Q: What does r²SCAN give for In3Hf2Mg3 in Pmmm?
A: The incompressibility is 78 GPa.

Q: What does r²SCAN give for CaZn2As2 in P-3m1?
A: The enthalpy of formation is -0.81 eV/atom.

Task: estimate the r²SCAN result for AlAgSeS in Cc.
Answer: average volume per atom 22.8 A^3/atom

Q: What does HSE06 give for TiCrSbO6 in P42nm?
A: The average volume per atom is 10.6 A^3/atom.

Q: What does the study of a defect in DD-RSH-CAM (with r²SCAN+rVV10's lattice and size correction) give for the cobalt interstitial in Sn2HgMgP4 in I-4?
A: The distance of the deepest charge transition level from the closer band edge, calculated with DD-RSH-CAM is 0.02 eV.

Q: What does r²SCAN+rVV10 give for the AlIn7P8 (110) surface in F-43m?
A: The E_vac − E_CBM (semilocal DFT) is 4.12 eV and the ionization potential (semilocal DFT) is 5.47 eV.

As measured, Cr2B (phase not stated) has a work function of 2.46 eV (thermionic emission).
Task: estimate the r²SCAN result for the dichromium boride (211) surface in I4/mcm (no spin).
Answer: work function φ 4.91 eV

Q: What does RPBE give for the ditungsten boride (312) surface in I4/mcm?
A: The surface energy is 3.10 J/m^2.

Q: What does r²SCAN+rVV10 give for Hf4LiSe8 in R-3m?
A: The magnetization M is 0.00 μ_B/atom.

Q: What does HSE06 give for HoK2F5 in Pnma (remark: 4f levels left out)?
A: The computed E_gap is 9.35 eV.

Q: What does the study of adsorption in HSE06 (starting from r²SCAN's structures) give for the Zr4ScN5 (001) surface in I4/m?
A: The E_ads of CO (HSE06) is -0.746 eV.

Q: What does r²SCAN give for ZnAgBa in P-6m2?
A: The mass density is 5.93 g cm⁻³, the energy relative to competing phases is 19 meV/atom, the cohesive energy (E_coh) is 2.37 eV/atom and the Fermi-level density of states is 0.68 per eV per atom.